Computed values

Calculations on the reaction GaCl3(g) + H* → GaCl2* + HCl(g) (exchange with a surface group; the molecule's Cl atom bonds to the surface group's H atom, and the rest of the molecule stays on the surface) at a surface Ga atom on H-covered GaN(0001) (H on three top atoms in four, 1.05 nm² cell) with transition-state theory on RPBE//r2SCAN+rVV10 (remark: not checked against measurements; a lower path may exist) yield a log10 of the number of barrier crossings per second per free site from the gas at 1 Torr, 700 °C of -4.1, a log10 of the number of barrier crossings per second per free site from the gas at 1 Torr, 900 °C of -3.0, a log10 of the number of barrier crossings per second per free site from the gas at 1 Torr, 1100 °C of -2.2, a base-10 logarithm of the rate constant (s⁻¹) at 700 °C, with the adsorbed state as the initial state of 5.2, a base-10 logarithm of the rate constant (s⁻¹) at 900 °C, with the adsorbed state as the initial state of 6.6 and a base-10 logarithm of the rate constant (s⁻¹) at 1100 °C, with the adsorbed state as the initial state of 7.6.
With r2SCAN with semicore states, we obtain for a Ga atom (bonded to 4 O at 1.85 to 1.87 Å) in underdense amorphous InGaZnO4 of density 5.53 g/cm³ (quenched structure 4, no defects) (remark: such values missed their lab check; a learned potential made the glass; the sign means little, as η is near 1) a ⁷¹Ga NMR quadrupolar coupling parameter C_Q of 8.3 MHz.
Calculations on a fluorine interstitial adjacent to substitutional boron on the carbon site in 4H-SiC in P63mc, hexagonal (4H polytype, charge +1, spin 1/2, on the quasi-cubic site of C, about Cs symmetry, nucleus: C with 4 Si at 1.84 to 1.91 Å, 2.92 Å from the atom with the most spin) with PBEsol on HSE06 geometries yield a ¹³C isotropic hyperfine parameter a_iso of 18.4 MHz, an anisotropic ¹³C HFC A_aniso (A∥ = A_iso + 2A_aniso) of 10.0 MHz and a Voronoi atomic spin population ρ of 0.095 electrons.
Calculations on Cr on Al's site in alpha-Al2O3 in R-3c (net spin 3 μB at charge 0 and 4 μB at charge -1) with r2SCAN + one-dimensional multiphonon theory with HSE06 coupling (remark: from an extrapolated curve; such values missed their lab check badly, and real capture can be far faster) yield a direct multiphonon-emission cross section for conduction-band electron capture at 300 K, q = 0 of 1.1e-15 cm².
With harmonic transition-state theory on rev-vdW-DF2, we obtain for the reaction MoBr2* → MoBr* + Br* on Mo(110) (remark: this method missed its lab check on barriers; the barrier may be too low, as DFT didn't follow the whole path) a decadic logarithm of the forward rate coefficient in s⁻¹ at 200 °C of 10.0, a decadic logarithm of the forward rate coefficient in s⁻¹ at 300 °C of 10.5, a decadic logarithm of the forward rate coefficient in s⁻¹ at 400 °C of 10.8 and a log10(k_rev/s⁻¹) at 300 °C, per site at unit coverages of 9.8.
With ωB97M-V//ωB97X-D3(BJ), we obtain for the gas-phase dissociation NI3⁻ → NI2⁻ (as loosely held pieces) + I (remark: not checked against measurements) a dissociation energy D_0 of 1.02 eV.
With ωB97M-V/SMD//B3LYP-D4 with no outer waters, we obtain for ScF(H2O)5²⁺ (aq) (octahedral, S = 0) a Sc-F bond order (Wiberg) of 0.73, a minimum Sc–water Wiberg bond order of 0.32 and a max Wiberg BO for Sc–aqua bonds of 0.39.
Calculations on an In atom (bonded to 5 O; to 4 O without the defect; 3.88 Å from the defect) at interstitial H (charge -1; as H on metal; nearest metals In at 1.8 Å, Zn at 1.9 Å, Zn at 1.9 Å, Zn at 2.3 Å and Ga at 3.2 Å) in amorphous phase of In-Ga-Zn-O with 2:1:1 cation stoichiometry with DFT-r2SCAN (remark: such values missed their lab check, which had only other elements; a learned potential made the glass; usually not the lowest form at this charge) yield a nuclear quadrupole interaction constant C_Q(¹¹⁵In) of 257 MHz and a quadrupolar asymmetry of 0.43.